Relaxed structures from a DFT study of S on P's site next to a vacancy of In in InP (F-43m)

They can include metastable forms and reference structures, such as a clean host or a free molecule. Learned potentials proposed many of the starting structures, and made any amorphous part.

A periodic cell (In127P127S), relaxed in HSE06:
255
Lattice="-11.8044 11.8044 11.8044 11.8044 -11.8044 11.8044 11.8044 11.8044 -11.8044" pbc="T T T"
In 11.8 8.858 -8.856
In 8.855 11.807 -8.853
P 7.38 7.378 -7.375
P 13.276 7.379 -7.381
P 10.33 10.332 -7.378
P 7.38 13.281 -7.378
In 5.903 5.901 -5.902
In 11.803 5.904 -5.904
In 17.703 5.903 -5.902
In 8.856 8.858 -5.901
In 5.906 11.808 -5.901
P 13.278 4.427 -4.426
P 4.426 7.378 -4.428
P 10.328 7.377 -4.427
P 7.38 10.332 -4.425
P 4.425 13.28 -4.427
In 5.9 2.951 -2.951
In 11.8 2.951 -2.953
In 2.951 5.903 -2.951
In 8.852 5.901 -2.953
In 5.903 8.855 -2.953
In 11.806 8.856 -2.956
In 8.863 11.815 -2.957
In 5.905 14.758 -2.956
In 17.706 2.954 -2.95
In 14.756 5.903 -2.95
In 2.951 17.707 -2.95
P 1.476 1.477 -1.473
P 7.375 1.475 -1.474
P 13.278 1.476 -1.477
P 19.184 1.479 -1.476
P 4.424 4.425 -1.475
P 10.324 4.424 -1.474
P 16.233 4.428 -1.472
P 1.473 7.376 -1.475
P 7.374 7.374 -1.477
P 13.277 7.377 -1.477
P 4.422 10.326 -1.477
P 10.323 10.323 -1.48
P 1.472 13.276 -1.474
P 7.372 13.275 -1.48
P 4.426 16.229 -1.477
P 1.477 19.185 -1.472
In 0.001 0.004 0.006
In 5.897 0.007 0.009
In 2.948 2.955 0.008
In 8.846 2.952 0.005
In 14.756 2.951 -0.001
In 0.003 5.899 0.008
In 5.9 5.9 0
In 11.803 5.901 -0.002
In 2.948 8.851 0
In 8.852 8.85 -0.006
In 0 11.798 0.005
In 5.898 11.803 -0.006
In 11.797 11.802 -0.01
In 8.85 14.749 -0.01
In 2.949 14.754 -0.002
In 0 17.707 -0.001
P 1.479 -1.465 1.485
P 7.377 -1.475 1.475
P -1.472 1.479 1.48
P 4.425 1.485 1.488
P 10.327 1.473 1.474
P 16.233 1.47 1.467
P 1.475 4.426 1.486
P 7.368 4.424 1.484
P 13.278 4.425 1.475
P -1.466 7.376 1.488
P 4.424 7.376 1.475
P 10.326 7.377 1.474
P 16.23 7.376 1.475
P 1.472 10.319 1.484
P 7.379 10.331 1.468
P 13.277 10.328 1.47
P 4.425 13.278 1.474
P 10.325 13.276 1.472
P 1.474 16.23 1.475
P 7.377 16.228 1.47
P 4.424 19.182 1.475
In 5.898 -2.95 2.95
In 11.802 2.95 2.949
In 17.711 2.948 2.948
In 8.851 5.9 2.948
In 5.904 8.856 2.936
In 11.807 8.851 2.946
In 2.949 11.803 2.948
In 8.852 11.804 2.947
In -0.002 14.753 2.949
In 5.9 14.759 2.946
In 17.712 -2.945 2.96
In 2.943 0.022 2.974
In 8.847 0.004 2.953
In 14.758 0.002 2.951
In 0 2.951 2.973
In 5.882 2.969 2.98
In -2.929 5.895 2.974
In 2.953 5.904 2.961
In 14.757 5.9 2.951
In 0.017 8.833 2.98
In -2.948 11.799 2.953
In -2.95 17.71 2.951
In 2.948 17.708 2.951
P 7.374 -4.425 4.426
P 13.279 -4.427 4.425
P 4.422 -1.477 4.424
P 10.327 -1.476 4.421
P 16.231 -1.473 4.429
P 7.37 1.478 4.429
P 13.278 1.475 4.424
P 10.326 4.427 4.426
P 16.232 4.423 4.424
P 7.381 7.392 4.421
P 13.28 7.376 4.425
P -1.473 10.322 4.429
P 4.44 10.333 4.421
P 10.335 10.332 4.421
P 1.476 13.278 4.426
P 7.38 13.287 4.421
P -1.477 16.229 4.424
P 4.424 16.232 4.425
P 1.487 1.505 4.457
P -1.447 4.439 4.457
P 4.396 4.433 4.466
P 1.481 7.348 4.466
In 11.802 -5.902 5.902
In 14.754 -2.95 5.902
In 2.945 -2.948 5.903
In 8.85 -2.95 5.901
In -0.001 0.016 5.9
In 5.887 0.004 5.902
In 11.798 0.002 5.9
In -2.936 2.95 5.9
In 8.84 2.961 5.899
In 14.757 2.95 5.901
In -5.899 5.897 5.903
In 5.897 5.923 5.881
In 11.806 5.9 5.901
In -2.947 8.838 5.902
In 2.972 8.849 5.881
In 8.867 8.856 5.894
In 14.756 8.85 5.903
In -5.901 11.802 5.901
In 0.009 11.791 5.899
In 5.904 11.819 5.894
In -2.949 14.75 5.9
In 2.948 14.758 5.901
In 2.851 3.05 6.014
In 0.098 5.803 6.014
P 7.376 -7.375 7.379
P 13.28 -7.377 7.376
P 4.424 -4.425 7.378
P 10.327 -4.426 7.376
P 1.473 -1.471 7.376
P 7.373 -1.473 7.373
P 13.275 -1.474 7.376
P -1.465 1.487 7.384
P 4.398 1.478 7.355
P 10.319 1.482 7.374
P -4.422 4.425 7.376
P 7.358 4.449 7.374
P 13.28 4.425 7.378
P -1.473 7.35 7.355
P -7.377 7.376 7.378
S 4.452 7.403 7.37
P 10.331 7.378 7.377
P -4.425 10.324 7.373
P 1.497 10.31 7.374
P 7.395 10.346 7.357
P -7.377 13.278 7.376
P -1.47 13.271 7.374
P 4.426 13.283 7.377
P -4.426 16.226 7.376
P 1.652 4.603 7.605
In 8.852 -0.005 8.85
In 5.893 2.925 8.809
In 0.071 3.023 8.764
In 8.858 5.898 8.849
In -0.026 8.844 8.809
In 5.924 8.876 8.816
In -2.957 11.804 8.85
In 2.946 11.809 8.849
In 11.807 -8.85 8.856
In 8.854 -5.902 8.856
In 5.904 -2.953 8.854
In 11.803 -2.953 8.853
In 2.951 0.005 8.858
In 14.754 -0.001 8.852
In 11.804 2.947 8.852
In -2.947 5.902 8.858
In -5.904 8.856 8.854
In 11.807 8.853 8.855
In -8.854 11.806 8.856
In 8.862 11.813 8.856
P 10.33 -7.377 10.331
P 7.381 -4.426 10.333
P 4.426 -1.479 10.327
P 10.328 -1.477 10.33
P 1.442 1.469 10.305
P 7.373 1.476 10.323
P -1.482 4.394 10.305
P 10.328 4.426 10.327
P -4.431 7.378 10.327
P 7.368 7.383 10.303
P -7.378 10.333 10.333
P -1.475 10.325 10.323
P 4.432 10.319 10.303
P 10.331 10.332 10.328
P 4.499 4.322 10.423
P 1.37 7.45 10.423
In 8.856 -8.852 11.811
In 5.909 -5.904 11.811
In 2.951 -2.953 11.803
In 8.86 -2.956 11.813
In 5.9 -0.004 11.8
In 2.893 2.909 11.809
In 8.85 2.949 11.799
In -0.043 5.844 11.809
In -5.905 5.902 11.803
In 5.907 5.932 11.808
In -8.855 8.861 11.811
In -2.956 8.852 11.8
In 2.981 8.858 11.808
In 8.848 8.858 11.794
In -0.002 11.802 11.799
In 5.906 11.799 11.794
P 7.388 -7.374 13.29
P 7.378 -1.476 13.279
P 4.423 1.469 13.279
P 10.325 1.474 13.278
P 1.464 4.415 13.29
P 7.376 4.428 13.274
P -1.482 7.375 13.279
P 4.429 7.381 13.292
P 10.323 7.381 13.272
P 1.477 10.328 13.274
P 7.377 10.329 13.277
In 5.903 -2.955 14.754
In 2.947 -0.009 14.757
In -0.011 2.94 14.763
In 5.898 2.95 14.75
In -2.96 5.899 14.757
In 2.945 5.896 14.755
In -0.001 8.849 14.75
P 7.376 -4.43 16.229
P 4.427 -1.479 16.231
P 1.476 1.472 16.232
P 7.377 1.474 16.226
P -1.479 4.428 16.232
P 4.426 4.426 16.229
In 0.003 -0.001 17.709
In 2.951 2.95 17.706
In -2.953 2.954 17.709
P 1.477 -1.477 19.183
P -1.472 1.48 19.18

A periodic cell (In127P127S, net moment 2 μB), relaxed in HSE06:
255
Lattice="-11.8044 11.8044 11.8044 11.8044 -11.8044 11.8044 11.8044 11.8044 -11.8044" pbc="T T T"
In 11.805 8.855 -8.855
In 8.854 11.805 -8.856
P 7.379 7.377 -7.379
P 13.281 7.379 -7.381
P 10.328 10.33 -7.378
In 5.904 5.901 -5.902
In 8.855 8.85 -5.904
In 8.831 14.758 -5.922
P 7.378 4.426 -4.427
P 13.28 4.428 -4.427
P 4.426 7.375 -4.425
P 10.33 7.377 -4.426
P 7.377 10.326 -4.427
P 10.307 13.299 -4.429
S 7.351 16.205 -4.435
P 4.445 19.161 -4.429
In 5.898 2.953 -2.95
In 14.756 5.903 -2.953
In 11.807 8.853 -2.953
In 8.856 11.799 -2.955
In 5.878 14.732 -2.989
In 2.948 5.902 -2.948
In 8.852 5.901 -2.95
In 5.901 8.85 -2.95
P 1.475 1.478 -1.474
P 7.377 1.48 -1.477
P 13.284 1.481 -1.48
P 19.185 1.479 -1.477
P 4.421 4.426 -1.471
P 10.33 4.427 -1.477
P 16.234 4.43 -1.477
P 1.473 7.377 -1.473
P 7.374 7.376 -1.472
P 13.284 7.38 -1.474
P 4.423 10.326 -1.476
P 10.329 10.328 -1.477
P 7.372 13.29 -1.502
P 4.436 16.225 -1.502
In -0.001 0.007 0.005
In 5.903 0.004 -0.004
In 2.943 2.956 0.009
In 8.852 2.953 -0.001
In 14.756 2.954 -0.006
In -0.004 5.905 0.008
In 5.893 5.904 0.007
In 11.805 5.903 -0.002
In 2.946 8.851 0.007
In 8.851 8.853 -0.001
In -0.003 11.8 0.007
In 5.897 11.81 -0.011
In 2.956 14.751 -0.011
In 8.825 14.756 -0.002
In -0.001 17.705 -0.001
In 5.902 17.679 -0.002
P 1.478 -1.475 1.474
P 7.38 -1.47 1.474
P 13.283 -1.472 1.472
P 19.183 -1.474 1.474
P -1.474 1.485 1.485
P 4.425 1.476 1.475
P 10.33 1.477 1.47
P 16.228 1.473 1.468
P 1.464 4.428 1.489
P 7.377 4.429 1.475
P 13.281 4.428 1.474
P -1.476 7.377 1.486
P 4.414 7.374 1.487
P 10.329 7.379 1.475
P 1.47 10.324 1.482
P 7.374 10.334 1.467
P -1.48 13.268 1.487
P 4.426 13.28 1.472
P 1.481 16.228 1.467
P 7.375 16.228 1.485
P -1.475 19.183 1.475
In 14.755 0 2.948
In 17.703 2.948 2.937
In 5.9 2.955 2.95
In 11.8 2.953 2.946
In 14.756 5.904 2.948
In 5.896 8.857 2.948
In 11.805 8.854 2.949
In 8.849 11.804 2.949
In 0.003 14.75 2.948
In 2.95 17.703 2.949
In 11.814 -2.941 2.958
In 2.947 0.005 2.953
In 8.856 0.008 2.952
In -0.019 2.97 2.98
In -2.954 5.9 2.962
In 2.927 5.909 2.976
In 8.851 5.905 2.951
In -0.002 8.852 2.975
In -2.945 11.781 2.976
In 2.948 11.802 2.951
In 5.896 14.75 2.958
In -2.949 17.705 2.951
P 7.377 -4.426 4.424
P 13.282 -4.428 4.427
P 4.427 -1.475 4.421
P 10.327 -1.473 4.427
P 16.227 -1.483 4.421
P 1.472 1.482 4.43
P 7.376 1.479 4.426
P 13.272 1.472 4.421
P 19.167 1.47 4.421
P 4.427 4.43 4.425
P 10.327 4.428 4.425
P 16.225 4.412 4.421
P 7.376 7.382 4.424
P 13.281 7.377 4.426
P 4.423 10.327 4.427
P 10.329 10.33 4.423
P -4.424 13.281 4.425
P 1.473 13.277 4.427
P 7.377 13.277 4.428
P -1.472 16.23 4.424
P 4.424 16.231 4.428
P -1.484 4.455 4.467
P -4.399 7.37 4.467
P 1.443 7.364 4.46
P -1.49 10.297 4.46
In 5.901 -5.901 5.901
In 11.805 -5.903 5.902
In 8.852 -2.95 5.902
In 14.755 -2.955 5.904
In 2.948 -2.946 5.899
In -0.011 0.012 5.9
In 5.901 0.002 5.9
In 11.8 0.001 5.904
In 17.703 -0.015 5.895
In 14.74 2.948 5.895
In 2.947 2.965 5.902
In 8.852 2.954 5.903
In 5.898 5.907 5.903
In 11.801 5.904 5.901
In 17.708 5.88 5.882
In 2.934 8.853 5.901
In 8.851 8.855 5.9
In -5.889 11.801 5.902
In -0.001 11.788 5.901
In 5.897 11.801 5.903
In -2.947 14.752 5.903
In 2.947 14.751 5.903
In 0.001 17.705 5.9
In -0.099 5.995 6.017
In -2.859 8.755 6.017
P 7.377 -7.378 7.376
P 13.28 -7.379 7.376
P 4.425 -4.422 7.375
P 10.327 -4.428 7.376
P 1.469 -1.467 7.374
P 7.376 -1.474 7.376
P 13.275 -1.48 7.376
P 4.424 1.479 7.374
P 10.326 1.476 7.379
P 16.212 1.457 7.357
P 7.376 4.428 7.378
P 13.276 4.426 7.377
P 1.474 4.452 7.358
P 4.422 7.379 7.376
P 10.327 7.379 7.378
P -4.402 10.328 7.357
P 1.464 10.317 7.385
P 7.378 10.33 7.377
P -7.375 13.278 7.374
P -1.475 13.276 7.376
P 4.423 13.277 7.379
P -1.65 7.204 7.608
In 2.956 0 8.85
In 0.025 2.959 8.813
In 14.75 5.906 8.849
In -0.069 8.785 8.771
In -5.895 8.879 8.812
In 5.899 8.851 8.848
In 2.94 11.794 8.848
In -0.003 14.753 8.849
In 11.803 -8.852 8.853
In 8.852 -5.903 8.854
In 5.903 -2.951 8.853
In 11.8 -2.954 8.856
In 8.852 -0.002 8.856
In 14.745 -0.009 8.856
In 5.903 2.948 8.854
In 11.8 2.95 8.855
In 2.947 5.902 8.858
In 8.852 5.901 8.855
In 11.803 8.857 8.852
In -2.952 11.8 8.858
In 8.854 11.805 8.851
In 5.9 14.754 8.851
P 10.33 -7.376 10.33
P 7.379 -4.425 10.33
P 4.428 -1.476 10.331
P 10.327 -1.478 10.332
P 1.475 1.478 10.323
P 7.377 1.471 10.333
P 13.276 1.472 10.329
P 4.43 4.426 10.327
P 10.326 4.423 10.332
P 1.483 7.41 10.307
P 7.378 7.379 10.328
P 13.279 7.378 10.327
P -7.376 10.329 10.323
P -1.444 10.337 10.307
P 4.432 10.334 10.324
P 10.331 10.333 10.33
P -1.375 4.363 10.412
P -4.491 7.479 10.412
In 8.855 -8.852 11.805
In 5.903 -5.9 11.805
In 2.957 -2.952 11.809
In 8.855 -2.955 11.813
In 0.001 0.002 11.799
In 5.906 -0.008 11.814
In 8.854 2.942 11.811
In 2.955 2.952 11.8
In 5.904 5.902 11.803
In 0.039 5.958 11.807
In -8.852 8.855 11.799
In -2.896 8.893 11.807
In 2.954 8.86 11.795
In 8.854 8.854 11.802
In 0.006 11.808 11.795
In 5.905 11.806 11.798
P 7.379 -7.376 13.28
P 4.435 -4.424 13.289
P 1.476 -1.473 13.278
P 7.378 -1.486 13.294
P -1.479 1.479 13.271
P 4.426 1.474 13.28
P 1.481 4.429 13.278
P 7.379 4.426 13.279
P -7.375 7.375 13.271
P -1.465 7.389 13.289
P 4.427 7.38 13.275
In 0 2.955 14.749
In -5.899 8.854 14.749
In 5.921 -2.969 14.784
In 2.956 -0.004 14.757
In 5.905 2.95 14.754
In -2.946 5.908 14.754
In 2.959 5.905 14.756
In 5.904 8.85 14.751
P 4.433 -1.478 16.234
P 1.475 1.476 16.225
P -1.476 4.427 16.228
P 4.429 4.425 16.23
In 2.963 -2.961 17.704
In 0.005 -0.002 17.704
In -2.951 2.95 17.706
In 2.952 2.95 17.705
P 1.483 -1.482 19.179
P -1.472 1.474 19.18
In 2.95 0.005 20.654

A periodic cell (In127P127S, charge -1, net moment 1 μB), relaxed in HSE06:
255
Lattice="-11.8044 11.8044 11.8044 11.8044 -11.8044 11.8044 11.8044 11.8044 -11.8044" pbc="T T T"
In 11.808 8.855 -8.853
P 7.378 7.377 -7.377
P 13.279 7.377 -7.377
P 10.327 10.331 -7.378
In 5.905 5.898 -5.899
In 8.854 8.854 -5.901
In 8.832 14.762 -5.93
S 7.353 16.195 -4.451
P 13.277 4.425 -4.424
P 4.427 7.377 -4.425
P 10.329 7.378 -4.425
P 7.378 10.332 -4.426
In 8.853 5.898 -2.95
In 14.753 5.902 -2.952
In 11.805 8.857 -2.95
In 8.853 11.812 -2.951
In 5.873 14.762 -2.972
In 2.965 17.705 -2.954
In 2.952 5.899 -2.947
In 5.902 8.854 -2.95
P 19.184 1.477 -1.477
P 4.426 4.422 -1.473
P 10.328 4.423 -1.475
P 16.229 4.427 -1.475
P 1.476 7.377 -1.473
P 7.379 7.378 -1.475
P 13.281 7.381 -1.472
P 4.426 10.331 -1.476
P 10.328 10.335 -1.476
P 1.48 13.287 -1.472
P 7.372 13.303 -1.498
P 4.458 16.26 -1.473
P 1.485 19.182 -1.475
In 0.003 0.004 0.004
In 2.947 2.948 0.007
In 8.849 2.94 -0.004
In 14.747 2.946 -0.007
In -0.003 5.905 0.008
In 5.901 5.9 0.001
In 11.802 5.901 -0.001
In 2.95 8.855 0.004
In 8.853 8.857 0.001
In 0.003 11.808 0.004
In 5.9 11.821 -0.011
In 2.975 14.774 -0.016
In 8.807 14.782 0.015
In 0.008 17.709 -0.002
P 1.477 -1.475 1.475
P -1.473 1.482 1.481
P 4.427 1.472 1.474
P 10.329 1.467 1.469
P 16.226 1.472 1.469
P 1.469 4.425 1.483
P 7.38 4.425 1.473
P 13.279 4.426 1.475
P -1.476 7.378 1.485
P 4.426 7.377 1.476
P 10.331 7.381 1.477
P 1.474 10.329 1.478
P 7.376 10.34 1.468
P -1.479 13.27 1.486
P 4.428 13.287 1.474
P 1.482 16.229 1.47
P -1.474 19.181 1.476
In 8.846 -0.013 2.936
In 14.749 -0.004 2.945
In 20.659 -0.001 2.945
In 5.903 2.948 2.949
In 11.796 2.946 2.943
In 17.7 2.95 2.938
In 8.851 5.902 2.95
In 5.9 8.86 2.947
In 2.952 11.808 2.949
In 0.006 14.752 2.948
In 5.902 14.77 2.948
In 2.958 17.711 2.944
In 2.948 0.004 2.953
In -0.017 2.97 2.975
In -2.955 5.901 2.966
In 2.943 5.907 2.959
In 14.755 5.902 2.951
In 0 8.858 2.97
In 11.811 8.854 2.955
In -2.943 11.782 2.977
In 8.852 11.81 2.952
In -2.948 17.703 2.953
P 13.277 -4.425 4.425
P 4.425 -1.474 4.427
P 10.325 -1.473 4.429
P 16.227 -1.479 4.424
P 1.473 1.483 4.429
P 7.381 1.472 4.422
P 13.273 1.472 4.422
P 19.168 1.469 4.415
P 4.431 4.428 4.422
P 10.329 4.427 4.425
P 16.228 4.417 4.424
P 1.47 7.372 4.431
P 7.377 7.381 4.424
P 13.289 7.381 4.434
P 4.426 10.331 4.426
P 10.331 10.331 4.426
P -4.428 13.267 4.436
P 1.473 13.277 4.428
P 7.375 13.284 4.426
P -1.474 16.226 4.427
P 4.421 16.232 4.432
P -1.474 4.456 4.459
P -4.397 7.37 4.47
P -1.49 10.298 4.457
In 5.903 -5.897 5.898
In 11.807 -5.904 5.902
In 8.849 -2.954 5.897
In 14.752 -2.954 5.902
In 2.946 -2.944 5.9
In -0.011 0.016 5.901
In 5.901 0.002 5.9
In 11.798 -0.001 5.902
In 17.702 -0.006 5.898
In 8.85 2.95 5.9
In 2.947 2.966 5.903
In 14.742 2.95 5.896
In 5.897 5.907 5.903
In 11.805 5.903 5.9
In 17.703 5.892 5.899
In 2.935 8.858 5.901
In 8.853 8.854 5.902
In -5.875 11.769 5.93
In 0 11.785 5.901
In 5.899 11.806 5.901
In -2.947 14.743 5.906
In 2.948 14.752 5.903
In 0 17.704 5.902
In -0.073 6.018 5.985
In -2.853 8.755 6.029
P 1.475 4.457 7.348
P 7.376 -7.377 7.377
P 4.423 -4.423 7.377
P 10.328 -4.428 7.378
P 1.467 -1.465 7.377
P 7.377 -1.475 7.378
P 13.277 -1.477 7.378
P -1.499 1.499 7.373
P 4.426 1.48 7.375
P 10.327 1.477 7.381
P 16.219 1.469 7.365
P 7.376 4.427 7.377
P 13.278 4.429 7.379
P -7.335 7.37 7.408
P 4.42 7.379 7.377
P 10.33 7.379 7.379
P -4.414 10.288 7.391
P 1.461 10.313 7.388
P 7.377 10.329 7.378
P -7.369 13.267 7.377
P -1.477 13.268 7.379
P 4.422 13.276 7.381
P -4.426 16.225 7.38
P -1.625 7.182 7.572
In 0.014 2.978 8.808
In -0.093 8.78 8.767
In 5.897 8.85 8.85
In 2.935 11.791 8.847
In -0.005 14.744 8.85
In 8.853 -5.904 8.854
In 5.901 -2.95 8.854
In 11.802 -2.953 8.856
In 2.951 0.006 8.853
In 8.852 -0.002 8.856
In 14.748 -0.001 8.855
In 5.902 2.95 8.856
In 11.805 2.953 8.855
In 2.937 5.904 8.861
In 8.853 5.9 8.854
In 11.813 8.851 8.856
In -8.828 11.782 8.862
In -2.948 11.771 8.857
In 8.855 11.802 8.853
In -5.899 14.743 8.858
In 5.899 14.754 8.851
In -5.776 8.755 8.952
P -4.233 7.182 10.18
P 10.333 -7.379 10.329
P 7.378 -4.426 10.33
P 4.425 -1.473 10.331
P 10.329 -1.475 10.333
P 1.468 1.488 10.32
P 7.377 1.472 10.335
P 4.427 4.428 10.329
P 10.328 4.425 10.334
P 1.471 7.408 10.308
P 7.377 7.377 10.329
P -7.348 10.298 10.315
P -1.479 10.296 10.326
P 4.428 10.331 10.326
P 10.333 10.329 10.33
P -10.319 13.27 10.326
P -4.426 13.268 10.328
P 1.469 13.272 10.33
P -1.386 4.368 10.419
In -5.82 6.018 11.732
In -3.038 8.78 11.712
In 8.854 -8.852 11.805
In 5.9 -5.901 11.806
In 8.855 -2.954 11.814
In 2.954 -2.95 11.812
In -0.003 0.013 11.802
In 5.905 -0.007 11.816
In 8.856 2.945 11.812
In 2.948 2.957 11.804
In 5.902 5.9 11.808
In 0.014 5.972 11.819
In -8.835 8.858 11.805
In 2.944 8.855 11.794
In 8.855 8.851 11.802
In -5.904 11.785 11.805
In -0.021 11.777 11.784
In 5.902 11.804 11.799
P 7.378 -7.376 13.279
P 4.433 -4.424 13.29
P 1.474 -1.468 13.279
P 7.377 -1.486 13.295
P -1.485 1.488 13.273
P 4.423 1.475 13.282
P 1.473 4.435 13.278
P 7.377 4.423 13.285
P -4.457 4.457 13.28
P -7.374 7.372 13.275
P -1.498 7.408 13.276
P 4.424 7.379 13.277
P -4.418 10.313 13.266
P 1.472 10.328 13.278
P 7.377 10.328 13.277
In -2.945 5.904 14.742
In -5.905 8.858 14.74
In -0.011 8.855 14.749
In 5.923 -2.973 14.79
In 2.959 -0.008 14.765
In 5.906 2.941 14.763
In -0.001 2.957 14.753
In 2.954 5.903 14.759
In 5.901 8.85 14.753
P 4.435 -1.483 16.24
P 1.477 1.475 16.228
P -1.476 4.428 16.233
P 4.428 4.423 16.234
P -4.428 7.379 16.225
In 2.985 -2.973 17.728
In 0.011 -0.007 17.71
In 2.958 2.941 17.711
In -2.949 2.95 17.707
P 1.489 -1.486 19.182
P -1.47 1.472 19.182
P 1.479 4.423 19.182
In 0.007 2.945 20.661
